{"compound": "monoclinic HfO2", "space_group": "#14", "system": "interstitial Cu atom next to S replacing O, net charge 0, electron spin 1/2, host O site with 3 bonds to Hf averaging 2.08 Å, symmetry close to C1", "method": "hybrid DFT (HSE06)", "remark": "this charge is never the stable one", "combined contribution of all copper atoms to the net spin magnetisation [electrons]": 0.28, "combined contribution of all hafnium atoms to the net spin magnetisation [electrons]": 0.36, "combined contribution of all oxygen atoms to the net spin magnetisation [electrons]": 0.36, "combined contribution of all sulfur atoms to the net spin magnetisation [electrons]": 0.01}
{"compound": "diamond-cubic Ge", "space_group": "Fd-3m", "system": "Cu on Ge's site, at the measured lattice, charge -2, spin 1/2, about Cs symmetry", "method": "DD-PBE0 on HSE06 geometries", "remark": "probably depends on the cell's size; sensitive to the k-mesh", "combined contribution of all copper atoms to the net spin magnetisation [electrons]": 0.14, "combined contribution of all germanium atoms to the net spin magnetisation [electrons]": 0.86}